Task: estimate the r²SCAN on r²SCAN+rVV10 geometries result for a C atom (in C5H9N2, which has no bond to the surface; bonded to H and 2 N) of reacted 1,3-dimethylimidazol-2-ylidene (turned into C5H9N2 (with H from the slab, with no bond to the surface)) on Ru(0001), with a full layer of H in fcc hollows (coverage 0.99 per nm²) (remark: other products may be lower).
Answer: Bader atomic charge q(C) in the electronic ground state 1.06 e